rVV10 predicts that Hf₂ZrS₂Se₄ [C2/m, no. 12] (-2% biaxial strain in the (001) plane) has a V/N of 24.3 Å3/atom.
LDA (VWN) gives TiPtCu [P4/nmm, no. 129] (on the lattice of TiPtAu) an electronic DOS in a window of about ±0.2 eV centered on the Fermi energy of 0.458 states/eV per atom.
DFT-PBEsol gives Zn₃GeAl [P6₃mc, no. 186] a calculated E_gap of 0.00 eV.
DFT (r2SCAN) predicts that CdZnSSe [Pmm2] (remark: without LO-TO splitting) has a highest phonon wavenumber at q = 0 (without LO–TO splitting) of 269 1/cm.
hybrid DFT (HSE06) predicts that Zn₄NiAu [P4/mmm, no. 123] (remark: without LO-TO splitting) has a highest phonon wavenumber at q = 0 (without LO–TO splitting) of 208 1/cm.
DFT-PBEsol predicts that LaRu2Cu2C [P4/mmm] has a ΔH_f of -0.07 eV per atom.
In the lab, unstrained MnPd (CuAuI type, P4/mmm) shows an ordered moment of 4.4 μB (for Mn, 298 K, neutron diffraction). LDA (VWN) gives L10 MnPd [P4/mmm] (-2.25% uniaxial strain along [110], other dimensions held) an electronic DOS in a window of about ±0.4 eV centered on the Fermi energy of 0.603 states/eV per atom and a largest local magnetic moment (spin contribution) of 3.760 μ_B.
DFT-PBEsol gives Ca₅Mg [P4/mmm, no. 123] a ΔH_f of -0.02 eV per atom.
hybrid DFT (HSE06) predicts that Mg2Zn3S3Te2 [R3m] (+2% uniaxial strain along [1-100]) has a lowest optical-branch frequency at the BZ center (negative for an imaginary mode) of 29.69 1/cm.
PBEsol on HSE06 bands + spin-orbit coupling gives YScGaN3 [P3m1] a μ_h (⊥ c, 300 K) of 60.19 cm²/Vs, a μ_h,c (300 K) of 298.5 cm²/Vs, a hole mobility along the stress direction at 300 K of 60.19 cm²/Vs and an average μ_h normal to the stress axis at 300 K of 179.3 cm²/Vs.
DFT (r2SCAN) predicts that palladium trifluoride (PdF₃) [R3̄c, no. 167] has an electronic DOS in a window of about ±0.2 eV centered on the Fermi energy of 0.565 states/eV per atom.
r2SCAN+rVV10 predicts that MgCd₃Zn₂Se₆ [P1, no. 1] has a CBM effective mass of 0.13 m_0.
DFT-PBEsol predicts that CaTaIr₂Al [I4̄m2, no. 119] has a V/N of 19.0 Å3/atom.
r2SCAN+SOC predicts that Na₃Hg₂In₃Te₈ [P4̄, no. 81] (at 1.5 GPa) has a V/N of 35.7 Å3/atom.
MS1 predicts that LiTiRhGe [F4̄3m, no. 216] (remark: doubtful) has a CBM effective mass of 0.87 m_0.
DFT (r2SCAN) predicts that FePtCu₂ [P4mm, no. 99] (remark: without LO-TO splitting) has a highest phonon wavenumber at q = 0 (without LO–TO splitting) of 254 1/cm.